r2SCAN+rVV10 shifted to the HSE06 gap gives Au2 Te4 Th1 Tl2 (C2/m, no. 12) an index of refraction for b-polarized light (589 nm) of 4.39, a principal refractive index at 589 nm (axis inclined 34° to c) of 4.41 and an index of refraction at 589 nm along a principal axis tilted 53° from a of 4.75.